Simulation summary

crystal  space group  system  theory  remark  result
ZrNi5Al4  P4/mmm  (110) surface, 4.1 Å film  r²SCAN+rVV10  doubtful  density of states within about 0.2 eV of the Fermi level 0.577 states/eV per atom
Nb₄Au  C2/m, #12  (1 0 0)-oriented surface, 13.4 Å thick film  HSEsol  -  density of states within about 0.2 eV of the Fermi level 0.893 states/eV per atom
La₂AsTe  R-3m, #166  -  r²SCAN+SOC  -  density of states within about 0.2 eV of the Fermi level 0.440 states/eV per atom; mean Fermi velocity 5.395 10⁵ m/s
Ta₃C₂  R-3c, #167  -  HSE03  -  density of states within about 0.2 eV of the Fermi level 0.392 states/eV per atom
MoPt₂Ag  P4/mmm, #123  (1 1 0)-oriented surface, 7.9 Å thick film  WC  -  density of states within about 0.2 eV of the Fermi level 0.739 states/eV per atom
BaSr3Zn2  P4mm  (110) surface, 8.3 Å film  HSE06  doubtful  density of states within about 0.2 eV of the Fermi level 0.900 states/eV per atom
Ir4Co  R-3m  -  r²SCAN  -  density of states within about 0.2 eV of the Fermi level 0.922 states/eV per atom; spin polarisation near the Fermi level -16.06 %; shear modulus (Hill average) 203.3 GPa; Young's modulus (Hill average) 507.5 GPa; elastic constant C11 665.0 GPa; elastic constant C12 200.5 GPa
Sc₃Ru₂Al  P4/mmm, #123  (1 0 1)-oriented surface, 12.3 Å thick film  PBEsol  -  density of states within about 0.2 eV of the Fermi level 0.693 states/eV per atom
MgSc₂Ir  Fm-3m, #225  (1 1 0)-oriented surface, 4.7 Å thick film  BLYP  -  density of states within about 0.2 eV of the Fermi level 1.365 states/eV per atom
CV2  -  (110) film, about 7 Å thick  HSE06  -  density of states within about 0.2 eV of the Fermi level 0.341 states/eV per atom
HfIrCoIn  F-43m  -  PBEsol  -  density of states within about 0.2 eV of the Fermi level 0.366 states/eV per atom; mean Fermi velocity 4.188 10⁵ m/s; spin polarisation near the Fermi level 63.24 %; shear modulus (Hill average) 72.73 GPa; Young's modulus (Hill average) 193.9 GPa; elastic constant C11 251.9 GPa
Au2SnSb  R-3m  (10-10) surface, 11.7 Å film  HSE06  doubtful  density of states within about 0.2 eV of the Fermi level 0.326 states/eV per atom